DFT results

According to r²SCAN+SOC, a (100) slab of Ca3GaMg2 in No. 65 (8.0 Å thin film) has a work function of 3.16 eV.
According to r²SCAN+rVV10, a neutral Co vacancy (site 3 of 3) in Co3Ni5 in Pmm2 (32-atom cell) has a density of states within about 0.4 eV of the Fermi energy of 1.024 states/eV per atom, a spin polarisation near the Fermi level of -72.80 %, a total magnetization of the cell of 35.44 μB and a maximum atom-resolved spin moment of 2.032 μB.
At the PBEsol+SOC level, Bi2CsLi4Na in No. 156 (remark: doubtful: it includes the strain energy of another functional's geometry) shows a formation enthalpy of -0.44 eV atom⁻¹.
At the GGA-PBEsol level, S2SbSc in No. 15 shows an average distance from Sb to its 2 nearest neighbors of 2.674 Å.